Simulation summary

rock-salt calcium telluride by DFT-HSE06 -> calculated Eg (direct) 3.53 eV
orthorhombic CaV3O5 (Cmcm, No. 63) by DFT-HSE06 -> calculated Eg (direct) 0.86 eV
In2AlN3 (Cmc21) by DFT-HSE06 -> calculated Eg (direct) 2.10 eV, calculated Eg (with SOC) 2.10 eV
trigonal In3Se4 (P-3m1, No. 164) by DFT-r2SCAN -> calculated Eg (direct) 0.45 eV
orthorhombic CuPtO2 (Pmna, No. 53) by DFT-r2SCAN -> calculated Eg (direct) 1.00 eV
Y3Ga5O12 garnet by r2SCANh -> calculated Eg (direct) 5.22 eV, theoretical density 5.83 g/cc, E_compound − E_competing phases -49 meV/atom; vs experiment: band gap 6.6 eV (garnet, 298 K), density 5.73 g/cm³ (garnet)
rhombohedral GeSb2Se4 (R3m, No. 160) by DFT-HSE06 -> calculated Eg (direct) 0.33 eV
tetragonal Ag2HgSiTe4 (I-42m, No. 121) by HSEsol -> calculated Eg (direct) 0.67 eV, calculated Eg (with SOC) 0.43 eV, theoretical density 6.52 g/cc, E_compound − E_competing phases -6 meV/atom
monoclinic CdGa4Sb4Se (Cm, No. 8) by DFT-HSE06 -> calculated Eg (direct) 0.77 eV
LiAlTe2 (I-42d) by DFT-HSE06 -> calculated Eg (direct) 3.13 eV, calculated Eg (with SOC) 2.88 eV
tetragonal La2O2Te (lanthanum oxytelluride) (I4/mmm, No. 139) by DFT-HSE06 -> calculated Eg (direct) 3.06 eV, calculated Eg (with SOC) 2.58 eV, theoretical density 6.52 g/cc, E_compound − E_competing phases -206 meV/atom
Ti3Ge7O20 (Cmmm) by DFT-HSE06 -> calculated Eg (direct) 3.42 eV, calculated Eg (with SOC) 3.42 eV